SrYPtGa [Amm2] was studied in r2SCAN+SOC, where its computed E_gap equals 0.0 eV. Within DFT-HSE06, LaO₆Sc₃ [R3, No. 146] is found to have a computed E_gap of 6.1 eV. Ga₂SSe₂ [Imm2, No. 44] was studied in DD-RSH-CAM, where its computed E_gap equals 2.7 eV. Within RS-DDH, Ca₂LaNbO₆ [R3, No. 146] (under 8 GPa pressure) is found to have a computed E_gap of 6.0 eV. BaZnO2 [P3121] (-1% uniaxial strain along [1-100]) was studied in DFT-HSE06, where its computed E_gap equals 4.0 eV. Al₂Ga₂NP₃ [R3m, No. 160] was studied in mBEEF, where its computed E_gap equals 0.9 eV. BiF₁₂MgSb [P1, No. 1] was studied in DFT (LDA), where its computed E_gap equals 2.8 eV. PdNiTe4 [P2/m] (+6.75% shear strain between [001] and [010]) was studied in HSE06+D3(BJ), where its computed E_gap equals 0.0 eV. Within DFT-HSE06, In₂LiPt [Fm3̄m, No. 225] is found to have a computed E_gap of 0.0 eV. Within DFT-HSE06, AlAs₂Ga [P2/m, No. 10] (using the GaAlP₂ cell parameters) is found to have a computed E_gap of 0.5 eV. BeMg₃S₄ [I4̄2m, No. 121] was studied in DFT-HSE06, where its computed E_gap equals 4.5 eV. As₃Ga₂In₄P₃ [P3m1, No. 156] (under 3 GPa pressure) was studied in DFT-PBEsol, where its computed E_gap equals 0.2 eV. Within optB88-vdW, BaHIO [P6₃mc, No. 186] is found to have a computed E_gap of 3.9 eV. PSe₂Y₃ [P3̄m1, No. 164] (using the Y₃PS₂ cell parameters) was studied in DFT-HSE06, where its computed E_gap equals 0.0 eV. Mg3AgGa2Al3 [P-62m] was studied in DFT-HSE06, where its computed E_gap equals 0.0 eV. CaTlSeCl [R3m] was studied in HISS, where its computed E_gap equals 3.3 eV. Al₂AuCuS₄ [I4̄, No. 82] was studied in DFT-PBEsol, where its computed E_gap equals 1.2 eV. Within HISS, CNZr₂ [Pmmn, No. 59] (using the Nb₂CN cell parameters) is found to have a computed E_gap of 0.0 eV. AgGeS₂Se [C2/m, No. 12] (-1.5% (001) biaxial strain) was studied in r2SCAN+SOC, where its computed E_gap equals 0.0 eV. Within DFT-HSE06, KLaRbS₃TeY [Pm, No. 6] is found to have a computed E_gap of 2.6 eV. Within HSE03, CoNiRe₄Sn₆ [Immm, No. 71] is found to have a computed E_gap of 0.0 eV. Within HISS, AuGaInTi [Pmmm, No. 47] is found to have a computed E_gap of 0.0 eV. AsIn₃P₂ [C2/m, No. 12] was studied in DFT-HSE06, where its computed E_gap equals 1.0 eV. Hg₆In₃Nb₂Ta [Cmmm, No. 65] (using the TaNb₂Au₆In₃ cell parameters) was studied in DFT-HSE06, where its computed E_gap equals 0.0 eV. Within DFT-HSE06, O₂SrTeZr [P4mm, No. 99] is found to have a computed E_gap of 1.8 eV. Within HISS, CoRuSi₂Zr [I4̄m2, No. 119] is found to have a computed E_gap of 0.0 eV. HfN₄Zr₃ [Pmmm, No. 47] was studied in DFT (LDA), where its computed E_gap equals 0.0 eV. α-P₄S₅ was studied in r2SCAN+D3(BJ)-ATM, where its computed E_gap equals 2.5 eV. Ti3WCN3 [P4/mmm] was studied in optB88-vdW, where its computed E_gap equals 0.0 eV. Measurements on SnSe2 (P-3m1) find a band gap of 1.0 eV (n-type). Within r2SCAN+D3(BJ), 1T-SnSe2 [P-3m1] is found to have a computed E_gap of 0.9 eV. Within DFT-HSE06, CaGeZn [F4̄3m, No. 216] (using the CaZnSn cell parameters) is found to have a computed E_gap of 0.0 eV. Within DFT-HSE06, CdCsLiSe₂ [I4̄m2, No. 119] is found to have a computed E_gap of 2.6 eV.